1. clean W(110) surface versus an a-SiO<sub>2</sub> surface with 4.1 OH groups per nm², initial uptake of tetrakis(dimethylamido)zirconium after the inhibitor bis(dimethylamino)dimethylsilane (100 Pa; a layer with a one-molecule gap in each cell wherever it stays), 10 Pa precursor partial pressure: transition-state theory on optB88-vdW//r2SCAN+rVV10 (no better than guessing on published processes) (remark: r2SCAN+rVV10 missed its lab check on sticking probabilities; first steps on ideal surfaces, not a film's selectivity; one patch of a glass that a learned potential made; the slab has a lower form; this approach missed its lab check on selectivity; uptake on SiO2 may be too high; uptake on W(110) may be too high) log10 of the ratio of the uptake rate on W(110) to that on SiO<sub>2</sub> at 150 °C 0.0, log10 of the ratio of the uptake rate on W(110) to that on SiO<sub>2</sub> at 250 °C 0.0, log10 of the ratio of the uptake rate on W(110) to that on SiO<sub>2</sub> at 350 °C 0.0